## PtIrSc2 (110) surface (P4/mmm, no. 123), 9.1 Å film
HISS results
calculated band gap: 0.00 eV

## BaCaGa (P4/nmm), (101) surface, 4.3 Å film
vdW-DF3-opt2 results
remark: doubtful: it includes the strain energy of another functional's geometry
surface energy γ: 0.57 J/m^2

## ordered Sr3In0.5Al0.5 (I4/mmm, no. 139)
HSE06 results
electronic density of states near the Fermi level (within about 0.2 eV): 0.728 states/eV per atom

## BiPd4Pt4 (I4/mmm, no. 139)
PET-MAD-S 1.6 (machine-learned potential) results
bulk elastic modulus: 173 GPa

## GaLaSrO4 (I4mm, no. 107)
r2SCAN+D3(BJ)-ATM results
remark: doubtful: it includes the strain energy of another functional's geometry
formation enthalpy: -3.04 eV per atom

## Al3NiNb2 (P63/mmc, no. 194), neutral aluminum-on-nickel antisite (Al_Ni), 36-atom cell
BEEF-vdW results
remark: doubtful: the average over energy may be far from the value at the Fermi level itself, and can even change the other way
electronic density of states near the Fermi level (within about 0.4 eV): 0.429 states/eV per atom

## Al3NiCoRh (P3m1, no. 156), indium-for-aluminum substitution (In_Al) (next to 6 Al, 3 Co, 2 Ni and 3 Rh), 16.7% In
MS-B86bl results
electronic density of states near the Fermi level (within about 0.4 eV): 0.331 states/eV per atom
spin polarization P close to the Fermi level: 19.15 %
maximum atom-resolved spin moment: 1.189 μB

## Zn4Pd2Pt3 (10-10) surface (P-3m1, no. 164), 11.1 Å film
r2SCAN+rVV10+SOC results
electronic density of states near the Fermi level (within about 0.2 eV): 0.367 states/eV per atom